1. KSrNb2O6F (Immm): r²SCAN stiffness coefficient c11 216 GPa, stiffness coefficient c12 42.0 GPa, stiffness coefficient c13 42.0 GPa, stiffness coefficient c22 228 GPa, stiffness coefficient c23 47.1 GPa, stiffness coefficient c33 74.7 GPa
2. Ag2AlTeSe4 (P1): r²SCAN+rVV10 stiffness coefficient c44 22.9 GPa, stiffness coefficient c55 14.5 GPa, stiffness coefficient c66 12.2 GPa, stiffness coefficient c14 6.7 GPa, stiffness coefficient c15 5.6 GPa, stiffness coefficient c16 8.4 GPa
3. Ca2Au2ZnIn3 (Cm): r²SCAN stiffness coefficient c44 50.7 GPa, stiffness coefficient c55 36.1 GPa, stiffness coefficient c66 26.6 GPa, stiffness coefficient c15 -1.3 GPa, stiffness coefficient c25 3.1 GPa, stiffness coefficient c35 -1.1 GPa
4. trigonal Fe3B7O13I boracite: r²SCAN+U stiffness coefficient c11 278 GPa, stiffness coefficient c12 88.5 GPa, stiffness coefficient c13 91.8 GPa, stiffness coefficient c33 253 GPa, stiffness coefficient c44 87.2 GPa, stiffness coefficient c14 -10.6 GPa
5. BaBiSe3 (C2/m): r²SCAN+rVV10 (remark: elastically unstable) stiffness coefficient c44 13.1 GPa, stiffness coefficient c55 9.9 GPa, stiffness coefficient c66 1.1 GPa, stiffness coefficient c15 -3.8 GPa, stiffness coefficient c25 1.8 GPa, stiffness coefficient c35 5.0 GPa
6. TaPdPt2 (Pmmn): r²SCAN stiffness coefficient c11 434 GPa, stiffness coefficient c12 166 GPa, stiffness coefficient c13 195 GPa, stiffness coefficient c22 456 GPa, stiffness coefficient c23 182 GPa, stiffness coefficient c33 432 GPa
7. C3H12Ga2N2Se7 (P21): r²SCAN+rVV10 stiffness coefficient c46 1.4 GPa
8. dinickel boride (C2/m): r²SCAN stiffness coefficient c44 155 GPa, stiffness coefficient c55 132 GPa, stiffness coefficient c66 127 GPa, stiffness coefficient c15 -0.2 GPa, stiffness coefficient c25 -9.6 GPa, stiffness coefficient c35 32.1 GPa
9. HoPd2Ge (Pnma): r²SCAN stiffness coefficient c44 41.3 GPa, stiffness coefficient c55 54.7 GPa, stiffness coefficient c66 54.6 GPa
10. Mn2Ni9Ge (P4/mmm): r²SCAN stiffness coefficient c11 270 GPa, stiffness coefficient c12 155 GPa, stiffness coefficient c13 155 GPa, stiffness coefficient c33 267 GPa, stiffness coefficient c44 134 GPa, stiffness coefficient c66 136 GPa
11. Ti2Nb2Ir (I4/mmm): r²SCAN stiffness coefficient c11 250 GPa, stiffness coefficient c12 164 GPa, stiffness coefficient c13 135 GPa, stiffness coefficient c33 270 GPa, stiffness coefficient c44 71.3 GPa, stiffness coefficient c66 63.7 GPa
12. ScIr3B (Pm-3m): r²SCAN stiffness coefficient c11 508 GPa, stiffness coefficient c12 132 GPa, stiffness coefficient c44 103 GPa